At the HSE06 level, N-for-O substitution with extra F near the interface of a-SiO2 capping a-InGaZnO4 (model 2) (3.5 Å into the a-InGaZnO4 from interface 1) (remark: one site in one model) shows a net spin polarization N↑ − N↓ in charge state +1 of 1 Bohr magnetons and a highest Hirshfeld atomic spin density, on N, q = +1 of 0.55 Bohr magnetons.

At the PBEsol (partly with r2SCAN force constants) + T-matrix and Boltzmann transport level, the point defect Ba_Ga in wurtzite gallium nitride (q = -1, w/o free-carrier scattering, directional avg.) (remark: the same calculation in r2SCAN missed its lab check on dopants that give free carriers; the defect's scattering is probably a little low; rough, as it's largely extrapolated to long waves; from a small supercell, whose images affect the defect strongly) shows a 300 K lattice thermal conductivity at a defect density of 1E21 cm-3 of 23.5 W m-1 K-1.

At the HSE06 level, polar orthorhombic (Pca21) HfO2 with Sm on 12.5% of the cation sites and compensating vacancies on 3.12% of the O sites (stress-free, one quasi-random Hf28Sm4O62 cell, single domain, axis 1 the long one and 3 along the polarization as counted from fluorite) (remark: not checked against measurements) shows a piezoelectric stress constant e33 of -0.83 C/m², a piezoelectric stress constant e31 of -0.84 C/m², a piezoelectric stress constant e32 of -1.07 C/m², a piezoelectric stress constant e15 of 0.01 C/m² and a piezoelectric stress constant e24 of 0.56 C/m².

According to r2SCAN+rVV10 with HSE06 band edges, the point defect P_Mo in 2H-molybdenum diselenide (remark: a further charge may be stable; this method missed its lab check) has a most positive stable charge state of 0.00 e and a lowest value of q among the stable charge states of -1 e.

At the HSE06 level, the point defect W_Hf in monoclinic hafnium oxide (charge -1, spin 3/2, about C1 symmetry, nucleus: O with 3 Hf at 2.07 to 2.13 Å and 1 W at 2.72 Å, 2.72 Å from the atom with the most spin) shows an oxygen-17 hyperfine interaction tensor eigenvalue closest to zero of -12.2 MHz, a ¹⁷O HFC principal value A_ii (second largest in magnitude) of -12.5 MHz, a principal component of A(¹⁷O) with the largest absolute value of -17.8 MHz and a core-polarization contribution to the ¹⁷O isotropic hyperfine coupling constant of 1.31 MHz.

According to GGA-PBEsol, the point defect As_Si in MnP-type nickel monosilicide (space group Pnma) (remark: not checked against measurements) has an algebraically smallest eigenvalue of P_ij, the elastic dipole tensor (positive if the crystal expands) of 3.3 eV, an intermediate eigenvalue of the elastic dipole tensor (positive for lattice expansion) of 4.4 eV and an elastic dipole tensor, max. principal value (> 0 for expansion) of 4.5 eV.

At the RPBE//r2SCAN+rVV10 level, the reaction Sn* + 4 F* + H2(g) → Sn vacancy + SnHF3(g) + HF(g) at a top Sn atom (originally bonded to 5 O and 1 F) on rutile SnO2(110) fluorinated to a coverage of 9.3 F atoms/nm² (1.29 nm² surface cell) (remark: r2SCAN+rVV10 missed its lab check on which materials etch; sensitive to the slab's thickness) shows an energy of the overall reaction per atom removed of 2.71 eV.

According to r²SCAN, SiC (space group P63mc) (4H polytype, in uniaxial strain normal to (10-10), lateral lattice held) has an E_strain at tensile strain ε = 1.2% of 2.4 meV per atom, an E_strain at tensile strain ε = 3% of 14.5 meV per atom, an E_strain at tensile strain ε = 6% of 55.8 meV per atom, an E_strain at tensile strain ε = 9% of 119.7 meV per atom, an E_strain at tensile strain ε = 12% of 201.6 meV per atom and an E_strain at tensile strain ε = 15% of 296.2 meV per atom.

At the HSE06 level, tetragonal (P42/nmc) ZrO2 with Tm on 12.5% of the cation sites and compensating vacancies on 3.12% of the O sites (stress-free, one quasi-random Zr28Tm4O62 cell) (remark: not checked against measurements; 4f levels left out) shows a theoretical electronic band gap (counting any defect levels) of 5.62 eV.

According to r2SCAN on r2SCAN+rVV10 geometries, an O atom (bonded to C, and to Ti of the surface) of intact adsorbed acetylacetone (enol) on bare C54-TiSi2(001) (coverage 0.64 per nm²) (remark: the thin slab distorts; the surface is metastable, as it has a lower form) has a ground-state Bader charge of O of -1.24 e, a Bader charge on O in the core-hole state, including the charge of the hole of -0.76 e and a Bader electrons gained by the adsorbate upon core-hole creation (overestimates the charge transfer) of 0.43.

According to transition-state theory on r2SCAN+rVV10, the reaction [C4H9O3P]H* + MoO2Cl2 → [C4H9O3P]MoO2Cl* + HCl at a full inhibitor layer of butylphosphonic acid (bound by BuPO3H2 + OH* → PC4H10O3* + H2O; 3.4 per nm²) on amorphous SiO2 with 4.1 OH per nm² (1.45 nm² cell, gas at 10 Pa) (remark: not checked against measurements; a chelated product may be lower; one patch of a glass that a learned potential made; the slab has a lower form; with estimated vibrations) has a log10 of the net rate per site in s⁻¹ at 250 °C, for this reaction in the absence of competing ones of 3.3, a log10 of the net rate per site in s⁻¹ at 400 °C, for this reaction in the absence of competing ones of 2.6 and a log10 of the net rate per site in s⁻¹ at 550 °C, for this reaction in the absence of competing ones of 2.1.

According to transition-state theory on CCSD(T)//PBE0-D3(BJ), the gas-phase reaction ZrCl3(NEtMe) → ZrHCl3 + MeN=CHMe (remark: not checked against measurements; the saddle lies below the separated products) has a log10 of the high-pressure-limit unimolecular rate constant k∞ in s⁻¹ at 200 °C of -6.3, a log10 of the high-pressure-limit unimolecular rate constant k∞ in s⁻¹ at 300 °C of -2.9 and a log10 of the high-pressure-limit unimolecular rate constant k∞ in s⁻¹ at 400 °C of -0.5.

According to rev-vdW-DF2, the surface reaction cyclo[CH(O)CHCHCHCH](ads) → Cp(ads) + O(ads) on Ru(0001) (remark: not checked against measurements) has a reaction energy with each species adsorbed separately of -1.49 eV.

According to CCSD(T)//PBE0-D3(BJ), the gas-phase reaction SiH2(NEt2)2 + H2O → SiH2(NEt2)(OH) + HNEt2 (remark: not checked against measurements; the barrier from the reactants' complex may be much higher) has an apparent enthalpy barrier of the single step at 298 K, relative to infinitely separated reactants of 63.6 kJ mol⁻¹.

At the transition-state theory with Eckart tunneling on PBE0-D3(BJ)//ωB97X-D3(BJ) level, the metathesis reaction Rh(CH2CHCH2)3 + BH3 → RhH(CH2CHCH2)2 + BH2CH2CHCH2 in the gas phase (remark: not checked against measurements; a lower saddle may exist; overstated, as the saddle lies below the reactants) shows a log10 k at 100 °C (high-pressure limit, k in cm³ molecule⁻¹ s⁻¹) of -14.7, a log10 k at 200 °C (high-pressure limit, k in cm³ molecule⁻¹ s⁻¹) of -14.6, a log10 k at 300 °C (high-pressure limit, k in cm³ molecule⁻¹ s⁻¹) of -14.5 and a log10 k at 400 °C (high-pressure limit, k in cm³ molecule⁻¹ s⁻¹) of -14.4.

At the r2SCAN on r2SCAN+rVV10 geometries level, the reaction Si-O + CH3OH → Si-OCH3 + H-O of one molecule with one Si-O bond in organosilicate glass (SiCOH) with two methyl groups to three Si (modelled as Si27C18O45H54) (lowest found in a search over such bonds) (remark: the same calculation in r2SCAN+rVV10 missed its lab check on reaction energies; the glass is a bond-switching model) shows an overall reaction energy from the free gas molecule and guest-free glass to the product (negative if downhill) of -0.27 eV.

According to r2SCAN+rVV10, a rutile-type TiO2–HfO2 superlattice with (110) interfaces (alternating 2 and 2 cation layers, stress-free, space group P-1) (remark: not checked against measurements) has an average bond length at the Ti sites of 1.944 Å, a shortest nearest-neighbour bond length at Ti sites of 1.808 Å, a Ti effective coordination number of 5.1, a maximum titanium offset with respect to its site in the ideal structure of 0.25 Å, an average bond length at the Hf sites of 2.061 Å and a shortest nearest-neighbour bond length at Hf sites of 2.044 Å.

At the HSE06 on r2SCAN+rVV10 geometries level, (La, Al) co-substituted perovskite SrTiO3 (6 La on Sr sites and 6 Al on Ti sites per 8 formula units) (single quasirandom atomic arrangement, relaxed to σ_ij = 0) (remark: not checked against measurements) shows an energy of formation from the perovskites, 0.25 SrTiO3 + 0.75 LaAlO3 of 44.9 meV per formula unit.

According to HSE06 on r2SCAN+rVV10 geometries, an α-PbO2-type TiO2 supercell (12 formula units) containing 1 Be on the Ti sublattice and 1 oxygen vacancy (most stable configuration found, fully relaxed cell, P1 symmetry) (remark: not checked against measurements; the α-PbO2-type cell's phonons weren't tested) has a theoretical electronic band gap of 4.30 eV.

At the RPBE on rescaled r2SCAN geometries level, the point defect B_i in cubic Al3Sc (scandium trialuminide) (space group Pm-3m) (in 1 bar B2H6 + 1 bar H2, provided no compound precipitates) (remark: not checked against measurements) shows a log₁₀ solubility of B (B/host atomic ratio) at 100 °C of -13.9 and a log₁₀ solubility of B (B/host atomic ratio) at 400 °C of -5.5.

At the HSE06-D3(BJ)//r2SCAN+rVV10 level, the etch reaction ZnF2(s) + CH3OH(g) → ZnF(OCH3)(g) + HF(g) of ZnF2(s) (space group P42/mnm) (remark: only r2SCAN+rVV10 has a lab check's verdict) shows an energy of the overall reaction per atom removed of 2.94 eV.

According to DD-RSH-CAM, the point defect As_Be in wurtzite beryllium oxide has a 300 K emission peak width (FWHM) for capture of a VBM hole by the 0 charge state of 0.97 eV.

According to optB88-vdW//rev-vdW-DF2, the reaction Ru(CH3C(CH2)C(CH2)CH2)* → Ru* + CH3C(CH2)C(CH2)CH2* on Ru/Si-terminated CsCl-type RuSi(110) (remark: the same calculation in rev-vdW-DF2 missed its lab check; a much lower path may exist; DFT didn't follow the whole path) has an activation energy from the adsorbed reactant of 2.83 eV.

According to HSE06 on r2SCAN geometries, a Zn atom (bonded to 4 O; 3.49 Å from the defect) at interstitial H (charge -1; as H on metal; nearest metals Ga at 1.5 Å, Ga at 2.3 Å, Zn at 2.5 Å, Zn at 3.0 Å and Ga at 3.1 Å) in amorphous oxide with a metal composition of In:Ga:Zn = 1:1:4 (remark: such values missed their lab check; a learned potential made the glass; usually not the lowest form at this charge) has an electric quadrupole interaction constant C_Q(⁶⁷Zn) of 24.7 MHz.

According to transition-state theory on r2SCAN+rVV10, the reaction Si-N + HF → Si-F + H-N of one molecule with one Si-N bond in amorphous Si4O5N2 (at one 1.73 Å bond picked as typical, with the attacked Si bonded to 2 O and 2 N, and the leaving N to 3 Si at angles of 107° and 129° to the bond) (remark: not checked against measurements; a learned potential made the glass; may be several orders of magnitude too high; the attacked bond doesn't fully break; no tunnelling or back reaction) has a common logarithm of the rate constant in s⁻¹ at T = 25 °C, given a molecule neighboring the bond of -9.1 and a log10(r/s⁻¹) for the per-bond rate r at 25 °C and an equilibrium gas pressure of 1 bar of -9.3.

At the RPBE//rev-vdW-DF2 level, BHN(CH3)2(ads) → N(CH3)2(ads) + BH(ads) on Mo(111) shows an activation energy from the adsorbed reactant of 0.61 eV.

According to r2SCAN+rVV10, trimethylaluminium on clean InP(110) (adsorbed as the whole molecule, 0.68 per square nanometre) (remark: this method missed its lab check) has an adsorption energy with respect to half a free trimethylaluminum dimer of -0.89 eV.

According to one-shot HSE06 on r2SCAN+rVV10 orbitals and geometries, an isolated slab with 6 metal-atom layers built from bulk antipolar Pbca ZrO2 in the (100) orientation (Miller indices referred to a 10.1 × 5.3 × 5.1 Å cell, 1 HF adsorbed per 27 Å² surface cell on each side) (remark: not checked against measurements; sensitive to the arrangement of H) has an ionization potential change ΔI compared with the bare slab (bulk valence band top to vacuum level, both faces averaged) of 0.55 eV.

At the r2SCAN+rVV10 level, the reaction O-H* + Ru(PhEt)(Et-chd) → O-Ru(Et-chd)(PhEt·H)* (Ru(PhEt)(Et-chd) = (1-ethyl-1,4-cyclohexadiene)(ethylbenzene)ruthenium) on a-TiO2 (4.1 OH/nm²) (1.46 nm² supercell) (remark: not checked against measurements; one patch of a glass that a learned potential made) shows a final-state energy with products adsorbed, relative to reactants at infinite separation of -1.19 eV.

At the ωB97X-D3(BJ) level, the product adduct of the vapor-phase abstraction step MoO2Cl2 + H → MoO2Cl + HCl (2S+1 = 2) shows a Mo-Cl internuclear distance for the bond broken in going from reactants to products of 2.53 Å, a Mayer bond order of the Mo–Cl bond broken in the reaction of 0.44, a separation of the hydrogen and chlorine atoms between which the reaction forms a bond of 1.30 Å and a Mayer bond order of the H–Cl bond formed in the reaction of 0.89.

According to HSE06, wurtzite ZnS alloyed with Cd at 25% of the cation sites (stress-free, Zn36Cd12S48 SQS supercell, one configuration) (remark: not checked against measurements) has a stiffened longitudinal acoustic velocity along c of 5.46 km/s.

At the r2SCAN+rVV10 level, a β-Ga2O3 film (C2/m phase, (010) orientation, free-standing, 10 cation layers) (Miller indices referred to a 12.2 × 3.0 × 5.8 Å cell, 10 H2O adsorbed per 69 Å² surface cell on each side) (remark: this method missed its lab check) shows an E_surf (mean of both faces, relative to the crystal and free H2O at 0 K) of -1.07 J/m^2 and an average adsorption energy E_ads per H2O molecule, referenced to the clean slab (negative if favourable) of -1.228 eV.